trigonal AlCuPt (P-3m1) by MACE-MPA-0 (machine-learned potential) (remark: without LO-TO splitting) → highest optical phonon frequency at Γ 274 1/cm
orthorhombic ZnMg$_2$O$_3$ (Ama2) by B1WC → theoretical largest energy gap near the Fermi level 3.507 eV, theoretical electronic gap between occupied and empty levels 3.507 eV
monoclinic Ni$_2$PtRh$_4$Co (Cm) by PBEsol → ΔH$_f$ 0.04 eV atom⁻¹
AuCu3-type Sn$_3$U, (111) facet, 5.2 Å thick by PBEsol (remark: not the ground state) → E$_{surf}$ 0.96 J/m²
Cu3SbS4 (P-43m), Pt substituting for Cu, 1 in 12 by MACE-MPA-0 (machine-learned potential) → substitutional energy 0.72 eV
tetragonal SnZnNb$_{14}$ (P4/mmm), Ta$_{\mathrm{Nb}}$ center (site 1 of 5), 1 in every 28 substituted by HSE12s → density of electronic states g(E) within roughly 0.4 eV on either side of the Fermi level 0.892 states/eV per atom
cubic TaHfK$_2$O$_6$ (Fm-3m), neutral V$_{\mathrm{K}}$ center, calculated in a cell of 40 atoms by r2SCAN → mean radial displacement of the defect's first coordination shell (positive outward) 0.046 Å, max. displacement of host atoms 0.046 Å
pyrite-type PbO$_2$ (Pa-3), (110) facet, 3.8 Å thick by HSE12s → theoretical E$_g$^dir 2.061 eV
Al6P2As3Sb (P3m1) by r2SCAN → unit-cell edge length a 4.014 Å, cell length c 19.86 Å
Sr3V2O8 (R-3m), In substituting for Sr (10-fold site), 16.7% In by AM05+U (remark: doubtful) → M$_{tot}$ per cell 0.079 Bohr magnetons, largest local magnetic moment (spin contribution) 0.031 Bohr magnetons
tetragonal AgZnCuY$_3$ (I4/mmm) by PBEsol → polycrystalline transverse sound velocity 2.274 km s⁻¹, Debye temperature Θ$_D$ from the average sound velocity 271.4 K
trigonal ZnPbS$_2$ (P3m1), Cl$_{\mathrm{S}}$ center (site 4 of 4), 1 in every 16 substituted by HSE06+D3(BJ) (remark: doubtful: it includes the strain energy of another functional's geometry) → substitutional energy 0.29 eV
orthorhombic Rh$_6$VTi$_5$ (Immm), (010) facet, 10.3 Å thick by r2SCAN → E$_{surf}$ 2.44 J/m²
Pd2In (Pnma), (010) surface, 10.4 Å film by PBEsol → density of electronic states g(E) within roughly 0.2 eV on either side of the Fermi level 0.421 states/eV per atom
Sc2Rh5P2 (P4/mmm), neutral B interstitial, 36-atom cell, from the pure elements by PET-OMat-S (machine-learned potential) → energy of formation 0.99 eV
orthorhombic PdCs$_2$H$_2$ (Pnnm), (001) facet, 16.3 Å thick by HSE06 → E$_{vac}$ − E$_{VBM}$ 3.24 eV